| compound | space group | system | functional | remark | result |
|---|---|---|---|---|---|
| Ru2YbSi2 | I4/mmm, no. 139 | (100) face, thickness t = 6.2 Å | r²SCAN+rVV10 | - | WF 4.4 eV |
| OsRuPO5 | C2/c, no. 15 | - | HSE06 hybrid DFT | - | computed energy band gap 0.0 eV |
| MoBr2Cl2 | C2/m | - | MS2 | doubtful: it includes the strain energy of another functional's geometry | ΔE_mix vs. C2/m MoBr4 and C2/m MoCl4 -10.49 meV per atom |
| Ag4SiGeTe6 | Cm, no. 8 | - | B3PW91 | doubtful: it includes the strain energy of another functional's geometry | ΔE_mix vs. Cmc21 Ag2SiTe3 and Cmc21 Ag2GeTe3 -0.441 meV per atom |
| Pt2V3Nb3 | R32, no. 155 | (10-10) face, thickness t = 10.1 Å | GGA-PBEsol | - | computed energy band gap 0.0 eV |
| CuNi2Ti | Pmmn, no. 59 | - | HSE12s | - | computed energy band gap 0.0 eV |
| BiYSe | P4/nmm, no. 129 | (100) face, thickness t = 4.2 Å | r2SCAN meta-GGA | - | ⟨dNN⟩ 2.869 Å; z_max − z_min of the slab's atomic positions 3.193 Å; minimum distance between any two atoms 2.769 Å |
| MnIn2AlZn2S8 | C2/m, no. 12 | - | OFR2 | doubtful: it includes the strain energy of another functional's geometry | ΔE_mix vs. R-3m Zn2In3MnS8 and R-3m Zn2Al3MnS8 12.07 meV per atom |
| AlAgYCa | F-43m, no. 216 | point defect Al_Ag^{0}, supercell size: 32 atoms | r²SCAN-L | - | N(E) within ~0.4 eV of EF 0.522 states/eV per atom |
| Ge3N4 | I41/amd, no. 141 | point defect Co_Ge (4-fold site), 1/12 substitution | vdW-DF2 | doubtful | substitution energy 1.9 eV |
| VHf4C5 | I4/mmm, no. 139 | - | HSE06 hybrid DFT | - | computed energy band gap 0.0 eV |
| AlRu6Zr5 | Immm, no. 71 | point defect V_Zr^{0} (site 3 of 3), 24-atom simulation cell, with respect to the elemental phases | rev-vdW-DF2 | doubtful: it includes the strain energy of another functional's geometry | formation enthalpy 4.7 eV |
| Zn5S4Te | I-4, no. 82 | (100) face, thickness t = 17.4 Å | GGA-PBEsol | - | computed direct gap Eg,dir 1.691 eV |
| Pt4Rh | - | film, in (110) orientation,, parent-cubic {210} orientation, thickness of about 9 Å, with replacement of the outermost platinum by cobalt | GGA-PBEsol | - | WF 4.8 eV |
| In2TeS5 | P1, no. 1 | - | GGA-PBEsol | - | Hill shear modulus 9.88 GPa; isotropic Young's modulus in the Voigt–Reuss–Hill (VRH) scheme 25.31 GPa; Hill-averaged Poisson ratio 0.281; polycrystalline longitudinal elastic wave velocity vl 2.886 km s⁻¹; transverse sound velocity vt of the polycrystalline aggregate 1.594 km s⁻¹; Debye temperature from elastic constants 174.9 K |
| HfZr2Au2NiAl3 | Amm2 | - | r2SCAN meta-GGA | - | unit-cell parameter a 4.036 Å; unit cell dimension b 11.57 Å; cell parameter along the c axis 6.752 Å; volumetric mass density 9.420 g cm⁻³; ⟨dNN⟩ 2.618 Å; mean interatomic distance between gold and its 9 nearest neighbouring atoms 2.794 Å |
| GaFe4Ti5 | P4/mmm, no. 123 | - | GGA-PBEsol | - | lowest optical phonon frequency at Γ (imaginary shown as negative) 67.48 cm^-1 |
| MoV3 | Fm-3m, no. 225 | point defect Vac_V^{0} (next to 4 Mo and 4 V), supercell size: 32 atoms | HSE06 hybrid DFT | - | N(E) within ~0.4 eV of EF 0.996 states/eV per atom |
| Zr5NO2 | C2/c, no. 15 | (110) face, thickness t = 9.8 Å | r2SCAN meta-GGA | - | ⟨dNN⟩ 2.175 Å; z_max − z_min of the slab's atomic positions 8.897 Å; minimum distance between any two atoms 2.070 Å |
| Zn3Sc2O6 | R3m, no. 160 | - | r2SCAN meta-GGA | - | unit-cell parameter a 3.330 Å; cell parameter along the c axis 41.72 Å |
| Ti8C2N3 | C2/m, no. 12 | - | r2SCAN meta-GGA | - | volume 12 Å3/atom |
| InAl3As3Sb | Cm | (010) surface, 6.3 Å film | HSE06 hybrid DFT | - | electron affinity (EA) 4.7 eV |
| Co2CuSn4 | R-3m | (10-11) surface, 10.5 Å film | vdW-DF3-opt1 | - | N(E) within ~0.2 eV of EF 0.848 states/eV per atom |
| SnAuBa | P-6m2, no. 187 | - | r2SCAN meta-GGA | doubtful: it relaxed to a cell whose proportions differ from the given one's by over 8% | B0 38 GPa |